Task: estimate the DFT (r2SCAN) result for 1T-Sc₂CCl₂.
Answer: modulus of elasticity in shear 22 GPa and modulus of elasticity 54 GPa